With r2SCAN+rVV10, we obtain for C18H8B2N4S4 (P-1) an electron density of states mass of 6.6 m_e, an effective density of conduction states at 300 K of 4.2e+20 per cm³, a distance to the next conduction band of 1.76 eV, a hole mass of 3.6 m_e, a hole density of states mass of 6.0 m_e and an effective density of valence states at 300 K of 3.7e+20 per cm³. With GW (G0W0@r2SCAN), we obtain for Cu3TaTe2Se2 (Cmm2) a calculated band gap of 1.9 eV. Calculations on SmZnAsO (P4/nmm) with r2SCAN shifted to the HSE06 gap yield a refractive index at 589 nm (across c) of 3.36 and a refractive index at 589 nm (along c) of 3.06. With DFT-r2SCAN, we obtain for InAg2Sc2 (P4/mbm) a plasma frequency of 3.73 eV, a rms Fermi velocity of 4.14 ×10⁵ m/s, a resistivity times mean free path of 15.8 ×10⁻¹⁶ Ω m², a lowest plasma frequency of 2.60 eV, a highest plasma frequency of 5.32 eV and a resistivity times mean free path along best axis of 8.21 ×10⁻¹⁶ Ω m². Calculations on CsClF6 (R-3m) with DFT-r2SCAN yield a bulk modulus of 13 GPa. Calculations on Al3RhLa2 (P63/mmc) with DFT-r2SCAN yield an absorption of a small sphere in water (400 to 700 nm) of 13 μm²/μm³ and an absorption of a small sphere in water (700 to 1350 nm) of 4.4 μm²/μm³. Calculations on Hf5Si3N (P63/mcm) with DFT-r2SCAN yield a shear modulus of 121 GPa, a Young's modulus of 295 GPa, a Poisson ratio of 0.22, a density of 11.3 g/cm³, a hydrostatic bulk modulus of 173 GPa and a universal anisotropy index of 0.04. With DFT-r2SCAN, we obtain for AlHfRh2 (P4/mmm) a nearest neighbours (Rh–Al) of 2.68 Å and a nearest neighbours (Rh–Hf) of 2.75 Å. Calculations on NiMoSi (Pnma) with DFT-r2SCAN yield an interband ε2 (3 eV) of 15 and an interband ε2 (5 eV) of 11. Calculations on IrBiCl6 (C2) with r2SCAN+rVV10 yield an electron mass (at 11° from [101]) of 0.98 m_e, an electron mass (along b) of 2.8 m_e and an electron mass (at 7° from [10−1]) of 3.8 m_e. With DFT-r2SCAN, we obtain for Au2ZrGe (P4/mmm) a volume of 18 Å³/atom. With DFT-r2SCAN, we obtain for GaZn6NiSr2 (R-3m) an electrons per atom (filled shells, Ni 3d) of 9.1, a band centre from the Fermi level (filled shells, Ni 3d) of -1.90 eV, an electrons per atom (filled shells, Zn 3d) of 10, a band centre from the Fermi level (filled shells, Zn 3d) of -7.51 eV, an electrons per atom (filled shells, Ga 4s) of 1.6 and a band centre from the Fermi level (filled shells, Ga 4s) of -6.64 eV. With DFT-r2SCAN, we obtain for the 193Ir Mössbauer resonance in ZnCuIr2Sc4 (R-3m) an isomer shift against Ir metal (Ir) of 2.07 mm/s. Calculations on WCsBr6 (C2/c) with r2SCAN+U+rVV10 yield an electron mass (along a) of 1.5 m_e and an electron mass (along b) of 3.0 m_e. With DFT-r2SCAN, we obtain for Bi2TmO4I (P4/mmm) a formation energy of -2.1 eV/atom. With DFT-r2SCAN, we obtain for Mn5CrW2B2 (P4/mbm) an electrons per atom (filled shells, B 2p) of 2.8 and a band centre from the Fermi level (filled shells, B 2p) of -4.21 eV.